DFT results

Formula	Case	Functional	Remark	Isotropic Ti-47 hyperfine coupling of the atom with the most spin (charge state -1) [MHz]
Hf-site Ti near the a-HfO2/a-SiO2 interface	7-coordinated site (all O) in amorphous HfO2, 0.4 Å away from interface 2	hybrid DFT (HSE06)	one site in one model; this method missed its lab check	30.7